First-principles data

- monoclinic IrTeBr (C2/m): PET-OMat-S+D3(BJ) (machine-learned potential) G_Hill 25.93 GPa, Hill-averaged Young's modulus 65.19 GPa, Hill-averaged Poisson ratio 0.257
- TlGeS3 (P-31m): rev-vdW-DF2 G_Hill 14.35 GPa, Hill-averaged Young's modulus 37.19 GPa, C11 84.31 GPa, C12 32.43 GPa, C13 10.69 GPa, C33 33.92 GPa